ωB97X-D3(BJ) predicts that gaseous MoO2Br2 has a molecular dipole moment of 1.25 D.
scalar-relativistic r²SCAN gives a two-atom system of uncharged Sc and Re in free space (lowest electronic state found, positive if the Re end is positive) a dipole moment with the atoms 0.7 Å apart of -1.20 D, a dipole moment with the atoms 0.8 Å apart of -0.41 D, a dipole moment with the atoms 0.9 Å apart of 0.44 D, a dipole moment with the atoms 1 Å apart of 0.78 D, a dipole moment with the atoms 1.1 Å apart of 0.59 D and a dipole moment with the atoms 1.2 Å apart of 0.12 D.
scalar-relativistic r²SCAN gives a two-atom system of uncharged O and F in free space (lowest electronic state found, positive if the F end is positive) a dipole moment with the atoms 0.8 Å apart of 1.86 D, a dipole moment with the atoms 0.9 Å apart of 1.46 D, a dipole moment with the atoms 1 Å apart of 1.16 D, a dipole moment with the atoms 1.1 Å apart of 0.85 D and a dipole moment with the atoms 1.2 Å apart of 0.53 D.
PBE0-D3(BJ) gives gaseous Ir(acac)(CO)2 (acac: acetylacetonate) a permanent dipole moment of 4.69 D, an orbital energy of the HOMO, ε_HOMO of -6.84 eV, a theoretical HOMO–LUMO energy gap of 5.11 eV, an E_ZPE of 345.7 kJ/mol and a Sm° (T = 298 K) of 473 J/(mol K).
ωB97X-D3(BJ) predicts that gaseous Hf(NHSiH2NHSiH2I)I3 has a molecular dipole moment of 3.45 D.
scalar-relativistic r²SCAN predicts that a two-atom system of uncharged Be and Nb in free space (lowest electronic state found, positive if the Nb end is positive) has a dipole moment with the atoms 0.8 Å apart of 3.58 D, a dipole moment with the atoms 0.9 Å apart of 3.79 D, a dipole moment with the atoms 1 Å apart of 3.90 D, a dipole moment with the atoms 1.1 Å apart of 3.94 D, a dipole moment with the atoms 1.2 Å apart of 3.92 D and a dipole moment with the atoms 1.3 Å apart of 3.81 D.
ωB97M-V without VV10//ωB97X-D3(BJ) gives gaseous CrOCl3 (name: trichlorooxochromium) a molecular dipole moment of 0.67 D.
PBE0-D3(BJ) predicts that gaseous HfCl3(OSiMe3) has a μ of 3.28 D, a highest occupied molecular orbital eigenvalue, ε_HOMO of -8.67 eV, a theoretical HOMO-LUMO energy gap of 7.39 eV, a vibrational zero-point energy of 311.5 kJ/mol, a standard-state entropy at 298 K of 535 J/(mol K) and a strongest infrared absorption peak, harmonic wavenumber of 998 cm^-1.
PBE0-D3(BJ) gives gaseous Mn(tfac)2 (tfac: trifluoroacetylacetonato) a μ of 4.17 D, a highest occupied molecular orbital eigenvalue, ε_HOMO of -6.88 eV, a theoretical HOMO-LUMO energy gap of 4.40 eV, a vibrational zero-point energy of 471.5 kJ/mol, a standard-state entropy at 298 K of 673 J/(mol K) and a strongest infrared absorption peak, harmonic wavenumber of 1673 cm^-1.
ωB97M-V without VV10//ωB97X-D3(BJ) predicts that gaseous RuCpCl (name: chloro(cyclopentadienyl)ruthenium) has a molecular dipole moment of 4.46 D.
PBE0-D3(BJ) gives gaseous ZnCl(OEt) a μ of 1.94 D, a highest occupied molecular orbital eigenvalue, ε_HOMO of -7.68 eV, a theoretical HOMO-LUMO energy gap of 6.54 eV, a vibrational zero-point energy of 186.4 kJ/mol, a standard-state entropy at 298 K of 363 J/(mol K) and a strongest infrared absorption peak, harmonic wavenumber of 1161 cm^-1.
ωB97M-V without VV10//ωB97X-D3(BJ) gives gaseous Ni(C2Me2)(CO)2 (name: (2-butyne)dicarbonylnickel) a molecular dipole moment of 1.82 D.
scalar-relativistic r²SCAN predicts that a two-atom system of uncharged B and Te in free space (lowest electronic state found, positive if the Te end is positive) has a dipole moment with the atoms 0.45 Å apart of 3.65 D, a dipole moment with the atoms 0.5 Å apart of 3.49 D, a dipole moment with the atoms 0.6 Å apart of 3.54 D, a dipole moment with the atoms 0.7 Å apart of -1.07 D, a dipole moment with the atoms 0.8 Å apart of -0.92 D and a dipole moment with the atoms 0.9 Å apart of 0.38 D.
PBE0-D3(BJ) gives gaseous ScCl2(SMe) a μ of 2.00 D, a highest occupied molecular orbital eigenvalue, ε_HOMO of -7.48 eV, a theoretical HOMO-LUMO energy gap of 4.74 eV, a vibrational zero-point energy of 108.2 kJ/mol, a standard-state entropy at 298 K of 393 J/(mol K) and a strongest infrared absorption peak, harmonic wavenumber of 455 cm^-1.
scalar-relativistic r²SCAN predicts that an isolated pair of neutral Be and Ba atoms (lowest electronic state found, positive if the Ba end is positive) has a dipole moment with the atoms 0.9 Å apart of 1.69 D, a dipole moment with the atoms 1 Å apart of 2.33 D, a dipole moment with the atoms 1.1 Å apart of 3.00 D, a dipole moment with the atoms 1.2 Å apart of 3.68 D, a dipole moment with the atoms 1.3 Å apart of 4.31 D and a dipole moment with the atoms 1.4 Å apart of 6.09 D.
ωB97M-V without VV10//ωB97X-D3(BJ) predicts that gaseous Hf(NH3) (name: amminehafnium) has a molecular dipole moment of 4.56 D.
scalar-relativistic r²SCAN predicts that an isolated pair of neutral As and Cs atoms (lowest electronic state found, positive if the Cs end is positive) has a dipole moment with the atoms 1.3 Å apart of 3.29 D, a dipole moment with the atoms 1.4 Å apart of 3.63 D, a dipole moment with the atoms 1.5 Å apart of 3.99 D, a dipole moment with the atoms 1.6 Å apart of 4.36 D, a dipole moment with the atoms 1.8 Å apart of 5.08 D and a dipole moment with the atoms 2 Å apart of 5.74 D.
ωB97X-D3(BJ) gives gaseous Ta(SiCl3)Cl4 a molecular dipole moment of 0.52 D.
ωB97X-D3(BJ) gives gaseous Hf(cyclo[NSiH2NHSiH2])CpCl2 a molecular dipole moment of 3.75 D.
scalar-relativistic r²SCAN gives an isolated pair of neutral Ar and Ti atoms (lowest electronic state found, positive if the Ti end is positive) a dipole moment with the atoms 1.1 Å apart of 0.74 D, a dipole moment with the atoms 1.2 Å apart of 0.62 D, a dipole moment with the atoms 1.3 Å apart of 0.52 D, a dipole moment with the atoms 1.4 Å apart of 0.19 D, a dipole moment with the atoms 1.5 Å apart of -0.23 D and a dipole moment with the atoms 1.6 Å apart of -0.68 D.
PBE0-D3(BJ) gives gaseous YCp3(PMe3) a μ of 4.21 D, a highest occupied molecular orbital eigenvalue, ε_HOMO of -5.32 eV, a theoretical HOMO-LUMO energy gap of 4.86 eV, a vibrational zero-point energy of 962.2 kJ/mol, a standard-state entropy at 298 K of 628 J/(mol K) and a strongest infrared absorption peak, harmonic wavenumber of 791 cm^-1.
PBE0-D3(BJ) predicts that gaseous VO(OtBu)3 has a μ of 0.42 D, a highest occupied molecular orbital eigenvalue, ε_HOMO of -7.64 eV, a theoretical HOMO-LUMO energy gap of 6.15 eV, a vibrational zero-point energy of 1002.6 kJ/mol, a standard-state entropy at 298 K of 638 J/(mol K) and a strongest infrared absorption peak, harmonic wavenumber of 1011 cm^-1.
ωB97X-D3(BJ) gives gaseous BCl(CH3)2 a molecular dipole moment of 1.70 D.
ωB97M-V without VV10//ωB97X-D3(BJ) predicts that gaseous C5F10O (name: perfluoro(3-methyl-2-butanone)) has a molecular dipole moment of 0.45 D and a static isotropic electronic polarizability α_iso of 10.7 Å3.